DFT results

We ran optB88-vdW on a neutral Zr-on-Ni antisite (16-fold site) in ZrNi5 (F-43m) (24-atom cell) and found that its density of electronic states g(E) within roughly 0.4 eV on either side of the Fermi level is 0.799 states/eV per atom.
We ran DFT-PBEsol on a substitutional gold impurity at the palladium site (next to 2 In, 3 Mn, 1 Pd and 6 Rh) in MnRh2Pd2In (Pm) (12.5% Au) and found that its density of electronic states g(E) within roughly 0.4 eV on either side of the Fermi level is 0.874 states/eV per atom, its spin polarization P close to the Fermi level is 23.72 %, its net μ_spin per cell is 14.81 Bohr magnetons and its highest spin magnetic moment among all atomic sites is 3.544 Bohr magnetons.
When WHfS4 (P-6m2) is calculated with DFT (LDA) (remark: doubtful), the density of electronic states g(E) within roughly 0.4 eV on either side of the Fermi level is 0.169 states/eV per atom.
When a substitutional indium impurity at the copper site (site 2 of 3) in Sn2Cu5Te7 (C2) (10% In) is calculated with DFT-PBEsol, the density of electronic states g(E) within roughly 0.4 eV on either side of the Fermi level is 0.243 states/eV per atom.
When a substitutional niobium impurity at the rhenium site in cubic ReO3 (1 in 8) is calculated with vdW-DF-C09 (remark: doubtful), the density of electronic states g(E) within roughly 0.4 eV on either side of the Fermi level is 0.236 states/eV per atom.
When TiNbAlC (P-6m2) (under +0.5% of biaxial strain in the (0001) plane) is calculated with DFT-r2SCAN, the density of electronic states g(E) within roughly 0.4 eV on either side of the Fermi level is 0.326 states/eV per atom.
When a substitutional arsenic impurity at the germanium site (site 2 of 4) in SnSi3Ge4 (R3m) (25% As) is calculated with DFT-r2SCAN, the density of electronic states g(E) within roughly 0.4 eV on either side of the Fermi level is 0.226 states/eV per atom.
We ran DFT-PBE on a neutral Ga-on-Al antisite (site 1 of 3) in GaAlNAs (P3m1) (36-atom cell) and found that its density of electronic states g(E) within roughly 0.4 eV on either side of the Fermi level is 0.161 states/eV per atom.
We ran LDA (VWN) on HfZrN2 (C2/m) and found that its density of electronic states g(E) within roughly 0.4 eV on either side of the Fermi level is 0.313 states/eV per atom.
When a substitutional phosphorus impurity at the carbon site (next to 2 Hf and 4 Ta) in HfTa3C4 (Pm-3m) (1 in 16) is calculated with DFT-PBE, the density of electronic states g(E) within roughly 0.4 eV on either side of the Fermi level is 0.316 states/eV per atom.
When a substitutional bismuth impurity at the germanium site (3-fold site) in GeSiCSn (R3m) (1 in 8) is calculated with DFT-PBE, the density of electronic states g(E) within roughly 0.4 eV on either side of the Fermi level is 0.207 states/eV per atom.
When As substituting for Se (site 2 of 3) in Pd2Se3S (Pc) (8.33% As) is calculated with optB88-vdW, the density of electronic states g(E) within roughly 0.4 eV on either side of the Fermi level is 0.543 states/eV per atom.
We ran PW91 on a neutral Al vacancy (next to 6 Al and 4 Ni) in Rh2Ni3Al10 (P4/mmm) (30-atom cell) and found that its density of electronic states g(E) within roughly 0.4 eV on either side of the Fermi level is 0.412 states/eV per atom.
We ran DFT-PBEsol on VTaNbC3 (P3m1) and found that its density of electronic states g(E) within roughly 0.4 eV on either side of the Fermi level is 0.423 states/eV per atom.
When a substitutional copper impurity at the palladium site in Ba2Pd4BiAs3 (I4mm) (25% Cu) is calculated with WC, the density of electronic states g(E) within roughly 0.4 eV on either side of the Fermi level is 0.374 states/eV per atom.
We ran DFT-PBEsol on a substitutional phosphorus impurity at the carbon site in Ti3C2F (P-4m2) (1 in 8) and found that its density of electronic states g(E) within roughly 0.4 eV on either side of the Fermi level is 0.683 states/eV per atom.